Computed values

At the r²SCAN level, the (100) surface of InRhO3 perovskite (5.4 Å slab) shows a calculated energy gap of 0.40 eV.
At the r²SCAN level, a neutral Sb-on-Ni antisite (site 4 of 4) in Ni9Si2Sb (P4/mmm) (48-atom cell) shows a mean radial shift ⟨Δr⟩ of the defect's first neighbours (negative if inward) of 0.121 Å and a maximum host-atom displacement of 0.336 Å.